Simulation summary

When the 180° domain wall on (100) in polar orthorhombic (Pca21) ZrO2 (with the tetragonal pattern kept and the polar layers shifted by half a cell, strained across the polar axis by 0% along a and -3% along b) is calculated with HSE06 on r2SCAN+rVV10 geometries (remark: not checked against measurements; the saddle didn't converge), the barrier for the whole wall to move one step (with oxygen staying in its cation tetrahedron) is 1.8 mJ/m².

When the 180° domain wall on (11-20) in R3c LiNbO3 (the Y wall, at +3% biaxial strain across the polar axis) is calculated with PBEsol (remark: not checked against measurements), the barrier for the whole wall to move one step is 31.1 mJ/m².